When migration of the P interstitial in tetragonal TiAl3 [I4/mmm, No. 139] (kick-out of Al by P, highest saddle point for 3D diffusion, P coordinated by 5 Al and 2 Ti, host Al atoms displaced from their lattice sites) is calculated with r2SCAN, the P Bader charge is -2.49 e and the QTAIM atomic basin volume of P is 23.1 Å³.
We ran r2SCAN on an extra P atom in amorphous ZrB2 (relaxed from the largest voids, mean over sites) (remark: a learned potential made the glass) and found that its P Bader charge at the local minimum is -1.08 e, its V_Bader(P) at the energy minimum is 16.6 Å³, its local magnetic moment of P in the relaxed position is 0 μ_B and its dNN of P at its relaxed site is 1.99 Å.
We ran r2SCAN on interstitial P in Ti2AlC [P63/mmc] (most stable site, P next to 3 Al and 6 Ti) and found that its P Bader charge is -2.49 e and its QTAIM atomic basin volume of P is 25.5 Å³.
When the point defect Bi(In) in ZB InP (net charge +2 e) is calculated with r2SCAN, the average Bader charge of 4 P atoms 2.6 Å from the defect center is -0.70 e and the average Bader charge of 11 In atoms 4.2 Å from the defect center is 0.82 e.
When P on Zr's site in amorphous Zr41Si11N48 (mean over sites) is calculated with r2SCAN (remark: a learned potential made the glass), the net Bader charge of P is 1.57 e, the atoms-in-molecules (AIM) volume of P is 12.6 Å³, the P magnetic moment is 0 μ_B and the separation of the phosphorus atom from its closest neighbor is 1.70 Å.
When P bound to the Rh vacancy in orthorhombic RhSi [Pnma, No. 62] (5 Rh and 3 Si around P, with one Si hop giving V_Si + Si_Rh) is calculated with r2SCAN, the P Bader charge is -0.15 e and the QTAIM atomic basin volume of P is 13.5 Å³.